DFT results

When the reaction ZrCl4 → ZrCl3* + Cl* on amorphous HfO2 with 6.7 OH per nm² (1.19 nm² cell, gas at 10 Pa) is calculated with transition-state theory on ωB97M-V//r²SCAN+rVV10 (remark: r2SCAN+rVV10 missed its lab check on sticking probabilities; includes a surface proton's move; one patch of a glass that a learned potential made), the log10 of the rate constant of the reaction from the adsorbed state in s⁻¹ (250 °C) is 4.7. We ran r²SCAN on r²SCAN+rVV10 geometries on a Cl atom (bonded to 3 Ru of the surface; one of 2 alike) of reacted PCl3 (split into ClP (on O and Ru) and 2 × Cl (on Ru)) on Ru(0001)-(2×2) with 0.25 ML of O in hcp sites (at a coverage of 0.99/nm²) (remark: other products may be lower) and found that its Bader charge of Cl (ground state) is -0.41 e, its Bader charge of Cl (with the core hole, counting its charge) is 0.01 e, its adsorbate's gain of Bader electrons with the core hole (which overstates the charge transfer) is 0.64 and its range of the initial-state Cl 2p3/2 shifts over the like atoms (highest less lowest) is 0.07 eV.